Calculated properties

bare cubic TaN(100), distorted versus amorphous SiO2 with 4.1 OH per nm², initial uptake of trichloro(cyclopentadienyl)hafnium with no inhibitor, precursor supplied at 10 Pa by transition-state theory on optB88-vdW//r²SCAN+rVV10 (no better than guessing on published processes) (remark: r2SCAN+rVV10 missed its lab check on sticking probabilities; first steps on ideal surfaces, not a film's selectivity; one patch of a glass that a learned potential made; the slab has a lower form; this approach missed its lab check on selectivity; uptake on SiO2 may be too low; uptake on TaN(100) may be too high) => log10 of the uptake rate on TaN(100) over that on SiO2 (150 °C) 0.2, log10 of the uptake rate on TaN(100) over that on SiO2 (250 °C) 1.0, log10 of the uptake rate on TaN(100) over that on SiO2 (350 °C) 1.8